First-principles data

beta-MgMoO4 (C2/m), Ti substituting for Mg (site 2 of 2), 1 in 4 by DFT-PBEsol → substitution energy 0.61 eV
CaRh2Ge2 (I4/mmm), Zr substituting for Ca, 1 in 5 by vdW-DF2 → substitution energy 1.72 eV
MgSiO3 post-perovskite (Cmcm), Sn substituting for Si, 1 in 12 by r²SCAN+rVV10 → substitution energy 4.26 eV
D019 Fe$_3$Ga, Cu substituting for Fe, 1 of 18 replaced by DFT (r2SCAN) → substitution energy 0.20 eV
barium indium tantalate (Ba$_2$InTaO$_6$) (Fm$\bar{3}$m, #225), Sc substituting for Ba, 1 of 8 replaced by hybrid DFT (HSE06) (remark: doubtful) → substitution energy 2.33 eV
TiWCoPt (Pmmm), Sc substituting for Ti, 1 in 8 by DFT-PBEsol → substitution energy 0.69 eV
TiNb$_2$Sn (P4$_2$/mmc, #131), Zr substituting for Nb, 1 of 16 replaced by hybrid DFT (HSE06) → substitution energy 0.03 eV
B2 cobalt aluminide (Pm$\bar{3}$m, #221), Zn substituting for Al, 1 of 16 replaced by r²SCAN+SOC → substitution energy 1.10 eV
LaY2Ga6 (P-31m), Ge substituting for Ga, 1 in 18 by DFT-PBEsol → substitution energy -0.24 eV
potassium tribromide (KBr$_3$) (R$\bar{3}$m, #166), Cl substituting for Br (2-fold site), 1 of 24 replaced by DFT-PBEsol → substitution energy 0.22 eV
Ti$_5$NbC$_3$ (C2/m, #12), Mg substituting for Ti (site 2 of 4), 1 of 20 replaced by r²SCAN+SOC (remark: doubtful: it includes the strain energy of another functional's geometry) → substitution energy 2.11 eV
FeAl5 (I4/mcm), In substituting for Al (2-fold site), 1 in 40 by PET-OMAD-S (machine-learned potential) → substitution energy 0.91 eV
CdHgS$_2$ (Pmc2$_1$, #26), Sb substituting for S (site 2 of 2), 1 of 16 replaced by r²SCAN+SOC (remark: doubtful: it includes the strain energy of another functional's geometry) → substitution energy 2.23 eV
vacancy-ordered double perovskite rubidium hexachloroplatinate, Sr substituting for Rb, 1 of 8 replaced by r²SCAN+D3(BJ) (remark: doubtful: it includes the strain energy of another functional's geometry) → substitution energy -1.88 eV
stannite Ag$_2$CdSnSe$_4$, Bi substituting for Se, 1 of 20 replaced by r²SCAN+rVV10 (remark: doubtful: it includes the strain energy of another functional's geometry) → substitution energy 1.59 eV
SbTe (P$\bar{3}$m1, #164), Mo substituting for Sb (site 1 of 3), 1 of 18 replaced by r²SCAN+rVV10 (remark: doubtful) → substitution energy 0.56 eV